{"formula": "Y3Au2Zn4", "sg": "C2/m, No. 12", "xc": "r²SCAN", "volume-normalised absorption cross-section of a small spherical particle in water over 400–700 nm [μm²/μm³]": 31, "volume-normalised absorption cross-section of a small spherical particle in water over 700–1350 nm [μm²/μm³]": 5.2}